Simulation summary

wurtzite Al$_{0.67}$Sc$_{0.33}$N carrying Ca on the cation sublattice at 2.08% site occupancy and O on the anion sublattice at 2.08% site occupancy, zero pressure, one Al$_{31}$Sc$_{16}$CaN$_{47}$O SQS; PBEsol (remark: the same calculation in r2SCAN+rVV10 missed its lab check); electronic dielectric constant in the basal plane 5.41; electronic dielectric constant along [0001] 5.70
melt-quenched amorphous InGaZnO$_{4}$ (quench rate 270 K/ps), Zn atom (bonded to 4 O; 3.23 Å from the defect) at an O vacancy (charge +2; the missing O was bonded to 1 In, 1 Ga and 2 Zn; nearest metals In at 2.4 Å, Zn at 2.4 Å, Ga at 2.6 Å, Zn at 3.0 Å and Zn at 3.2 Å); r²SCAN (remark: such values missed their lab check; a learned potential made the glass); ⁶⁷Zn NQCC (C_Q) -20.3 MHz; quadrupolar asymmetry 0.38
step in which adsorbed RuO$_{3}$(OH) and adsorbed H react to give adsorbed RuO$_{3}$ and adsorbed H$_{2}$O on Ru(10$\bar{1}$1); r²SCAN+rVV10//rev-vdW-DF2 (remark: the same calculation in rev-vdW-DF2 missed its lab check; a bond is so stretched that an adsorbate may be little more than its pieces; the saddle is only one stage's, and another may be higher; the barrier may be far too high, as the path may not begin at the reactant's lowest pose; the path may not begin at the reactant's pose; DFT didn't follow the whole path); E$_{TS}$ − E$_{IS}$, with the reactants adsorbed separately as the initial state 1.31 eV
the gas-phase dissociation MoCpMe → MoCp + CH3; r²SCAN-D4//ωB97X-D3(BJ) (remark: not checked against measurements); bond dissociation energy at 0 K 2.82 eV